DFT results

Within r2SCAN + harmonic transition-state theory, a threefold-coordinated C atom (Si_3≡C•) near the interface of SiO2 on polar 4H-SiC faces (0.8 Å into the 4H-SiC from interface 2, the C face, (000-1), of 4H-SiC against SiO2, total charge 0, reaction: C• + H2 → C-H + H) (remark: one path at one site in one model; only H's modes are counted; no tunnelling; the same calculation in HSE06 missed its lab check) is found to have a kinetic isotope effect on the forward rate, hydrogen over deuterium (at 125 °C) of 3.2, a kinetic isotope effect on the forward rate, hydrogen over deuterium (at 400 °C) of 2.5, a kinetic isotope effect on the reverse rate, hydrogen over deuterium (at 125 °C) of 2.2 and a kinetic isotope effect on the reverse rate, hydrogen over deuterium (at 400 °C) of 1.8.